The band of the Si-O stretch of O bonded to Hf and Si (mixed with the O-C stretch of CH2 bonded to C and O; one mode per cell) at the reacting site after the step O-H* + Hf(OEt)4 → O-Hf(OEt)3* + EtOH on hydroxylated α-cristobalite SiO2(101) (single silanols, 4.9 OH/nm²) (in-plane cell area of 1.6 nm²) was studied in rev-vdW-DF2 (remark: such values missed their lab check in r2SCAN+rVV10; the product may have lower forms), where its harmonic wavenumber equals 1029 cm-1.